DFT results

Crystal & Space group & Method & Remark & Highest-frequency Γ mode without LO–TO splitting [cm^-1] \\
\hline
InAl5Sb6 & C222 & r²SCAN & without LO-TO splitting & 334 \\
Ba2ZrPdO6 & Fm-3m & PET-OMat-S+D3(BJ) (machine-learned potential) & without LO-TO splitting & 718 \\